IrSn (space group Pm-3m)
functional: MS-B86bl
remark: doubtful: it includes the strain energy of another functional's geometry
energy relative to the Cmcm phase: 323.3 meV/atom

Hf2FeSi (space group I-4m2)
functional: r²SCAN+rVV10
remark: doubtful: it includes the strain energy of another functional's geometry
energy relative to the Cmcm phase: 74.43 meV/atom